First-principles data

Formula & System & Method & Remark & Result \\
\hline
clean Ru(0001) single-crystal surface & ordered monolayer of the phosphonic acid C12H11O3P (R-PO(OH)2 → RPO3H* + ½ H2, R = biphenyl-4-yl), 4.54 molecules/nm², 2 per cell & rev-vdW-DF2 & - & mean count of surface attachment bonds 3 per molecule; average O(molecule)–Ru(surface) bond distance 2.23 Å \\
the aqueous cleavage of the B-O bond of B(OH)2-OSi(OH)3 (a cluster model of borosilicate glass) by HF & 3 further explicit waters, etchant at 1 mol/L, associative path & ωB97M-V/C-PCM//B3LYP-D4 & this method missed its lab check & free energy of the pre-reaction complex with respect to the isolated reactants at 25 °C 16.7 kJ/mol; G(TS1) − G(separated reactants) for B–F bond formation with H transfer at 25 °C 50.1 kJ/mol; ΔG(INT1, adduct) at 25 °C relative to separated reactants 27.5 kJ/mol; Gibbs energy ΔG of the 2nd intermediate (addition complex) relative to the infinitely separated reactants at 25 °C 29.8 kJ/mol; ΔG‡ for B-O bond cleavage via TS3 measured from the separated reactants at 25 °C 35.4 kJ/mol; free energy of the product complex with respect to the isolated reactants at 25 °C 16.6 kJ/mol \\
OH-terminated amorphous HfO$_{2}$ (6.7 OH nm⁻²) & reaction O-H* + HfCp(OMe)3 → O-Hf(OMe)3* + CpH (HfCp(OMe)3 = (cyclopentadienyl)trimethoxohafnium) at a full inhibitor layer of bis(dimethylamino)dimethylsilane (bound by SiMe2(NMe2)2 + H* → SiC4H12N* + C2H7N; 1.7 per nm²), less one molecule per cell,, 1.19 nm² supercell, gas pressure 10 Pa & transition-state theory on r2SCAN+rVV10 & not checked against measurements; a higher saddle may lie on the way; one patch of a glass that a learned potential made; with estimated vibrations & log10 of the net turnover frequency in s⁻¹ at 150 °C, neglecting competing reactions -2.8; log10 of the net turnover frequency in s⁻¹ at 250 °C, neglecting competing reactions -0.6; log10 of the net turnover frequency in s⁻¹ at 350 °C, neglecting competing reactions -1.6 \\
wurtzite-phase Al$_{0.67}$Sc$_{0.33}$N (0001) layer between two grounded N-terminated HfN (111) contacts & film thickness 8 cation planes, less abundant cation ordered in zigzag chains, rock-salt-structured HfN strained in-plane to match the film, atomically sharp interfaces, single-domain state & HSE06 band edges on the r2SCAN+rVV10 line-up & this method missed its lab check; an electrode reconstructed & electron barrier Φ$_{e}$ at the interface with negative bound polarization charge 2.25 eV; n-type Schottky barrier with polarisation pointing towards the interface 1.42 eV; hole barrier height for polarization directed away from the interface 1.79 eV; hole barrier Φ$_{h}$ at the interface with positive bound polarization charge 2.62 eV \\